{"compound": "AuGeSb", "space_group": "P213, cubic", "method": "r2SCAN+D4", "E_form [eV/atom]": 0.01}
{"compound": "Ca3NbO5", "space_group": "Cmc21, orthorhombic", "method": "r2SCAN", "E_form [eV/atom]": -3.07}
{"compound": "FeCoAl2", "space_group": "P4/mmm", "method": "r2SCAN", "E_form [eV/atom]": -0.38}
{"compound": "YZrIrO6", "space_group": "P21/c, monoclinic", "system": "nonmagnetic calculation", "method": "r2SCAN", "E_form [eV/atom]": -2.57}
{"compound": "Sr4NiO5", "space_group": "Pmmn, orthorhombic", "method": "r2SCAN+U", "E_form [eV/atom]": -2.65}
{"compound": "Mn6IrAl", "space_group": "Amm2, orthorhombic", "method": "r2SCAN", "E_form [eV/atom]": -0.26}
{"compound": "Zn3PtO5", "space_group": "Pbam, orthorhombic", "method": "r2SCAN", "E_form [eV/atom]": -1.32}
{"compound": "Zr6Ta2NbC2N7", "space_group": "R3m, rhombohedral", "method": "r2SCAN", "E_form [eV/atom]": -1.56}
{"compound": "Hf5Fe2Cu", "space_group": "P4mm, tetragonal", "method": "r2SCAN", "E_form [eV/atom]": -0.10}
{"compound": "C15 Laves phase CeIr2", "system": "nonmagnetic calculation", "method": "r2SCAN", "E_form [eV/atom]": -0.82}
{"compound": "CrGe4", "space_group": "Pmma", "method": "r2SCAN", "E_form [eV/atom]": 0.04}
{"compound": "ZnTaN2", "space_group": "Pmmn, orthorhombic", "method": "r2SCAN", "E_form [eV/atom]": -0.67}
{"compound": "YMo2N5", "space_group": "Pnma, orthorhombic", "method": "r2SCAN", "E_form [eV/atom]": -0.76}
{"compound": "yttrium(III) phosphide", "space_group": "P-6m2, hexagonal", "measured": "YP (NaCl type, Fm-3m): formation enthalpy -73.7 kcal/mol", "method": "r2SCAN+rVV10", "E_form [eV/atom]": -1.52}
{"compound": "LiMg2FeTe4", "space_group": "I-42m, tetragonal", "method": "r2SCAN", "E_form [eV/atom]": -0.72}
{"compound": "PbLa2ThW4O14", "space_group": "C2/m, monoclinic", "method": "r2SCAN+U", "E_form [eV/atom]": -2.67}